Simulation summary

| crystal | space group | case | method | surface energy [J m-2] |
|---|---|---|---|---|
| half-Heusler MgPdSb | F-43m | (331) surface | r²SCAN | 0.96 |